Calculated properties

- Mn5FePt2Ni8 intermetallic [P-1, triclinic], (001) plane strained biaxially by -2%: HSEsol calculated E_gap 0.00 eV
- Cs2RbTl3I6 (cesium rubidium thallium iodide) [C2/m, monoclinic]: hybrid DFT (HSE06) calculated E_gap 3.89 eV